First-principles data

* SrAgPt2Sn [I-4m2]: GAM (remark: without LO-TO splitting) highest zone-center phonon 129 cm⁻¹
* La3Y3Li3Mg2Al [Imm2]: MACE-MPA-0 (machine-learned potential) formation energy -0.06 eV per atom
* MgScCuP2 [P3m1]: PET-MAD-S 1.6 (machine-learned potential) lowest optical phonon at the zone centre (negative if imaginary) 88.16 cm⁻¹
* LiNbF6 [Fm-3m]: PBEsol (remark: doubtful: two programs disagree under PBEsol) lowest optical phonon at the zone centre (negative if imaginary) -26.62 cm⁻¹
* RhPt3 [P4/mmm]: WC mean Fermi velocity 3.270 10⁵ m/s
* NbMn [Pm-3m]: PET-OMat-S (machine-learned potential) shear modulus (Hill average) 87.71 GPa, Young's modulus (Hill average) 230.7 GPa, elastic constant C11 384.6 GPa, elastic constant C12 119.2 GPa, elastic constant C44 66.09 GPa, Poisson's ratio (Hill average) 0.315
* KRbAl2O4 [I-4]: r²SCAN+D3(BJ) mean electronic relative permittivity 2.653, long-wavelength refractive index (mean over directions) 1.629, birefringence (extraordinary less ordinary index) -0.008
* CaScS2 [P63/mmc], on the lattice of CaYS2: r2SCAN resistivity from phonons at 300 K (in the basal plane) 45.01 μΩ cm, resistivity from phonons at 300 K (along c) 48.21 μΩ cm, electron-phonon coupling constant λ 0.409, electrons' mean free path at 300 K 4.229 nm